Compound	Symmetry	Case	Theory	Remark	Result	experiment
MnAuO₃	#11	(100) slab, t_film = 8.9 Å	hybrid DFT (HSE06)	not the ground state	highest spin moment of any atom 3.647 μB	-
Cs₄CuNi₃As₄	#1	-	PET-OMat-S (machine-learned potential)	-	formation energy per atom -0.33 eV per atom	-
Sr	Im-3m	(111) surface, 13.5 Å film	r2SCAN+rVV10	doubtful: it includes the strain energy of another functional's geometry	γ_surf 0.51 J m⁻²	-
ZrTiCoPd	#99	(110) slab, t_film = 4.2 Å	DFT (LDA)	-	DOS within ~0.2 eV of EF 1.158 states/eV per atom	-
Sc₂Pd₂Ga	#71	(001) slab, t_film = 11.5 Å	DFT (r2SCAN)	-	γ_surf 1.39 J m⁻²	-
InGeS₃	-	Cd dopant on an In site in a sheet, on 1 of 8 sublattice sites	r2SCAN+D3(BJ)-ATM	-	calculated E_LUMO − E_HOMO 0.000 eV	-
ordered Mg₁.₅Zn₀.₅GeO₄	#166	In dopant on a Ge site, on 1 of 4 sublattice sites	DFT (LDA)	doubtful: it includes the strain energy of another functional's geometry	energy of substitution 2.58 eV	-
As3Se4	R-3m	-	rVV10	-	formation energy per atom -0.03 eV per atom	-
ordered AgGaTe₀.₅Se₁.₅	#42	-	N12	-	formation energy per atom -0.33 eV per atom	-
AgIn₄AlTe₈	#111	Bi dopant on a Te site (next to 1 Ag and 2 In), on 1 of 16 sublattice sites	DFT (r2SCAN)	-	energy of substitution 1.19 eV	-
ceria (CeO2)	Fm-3m	-	DFT-PBEsol	-	K0 193 GPa	bulk modulus = 220 GPa (fluorite)
LaScCu₄	#191	(10-10) slab, t_film = 3.7 Å	HISS	-	calculated band gap 0.00 eV	-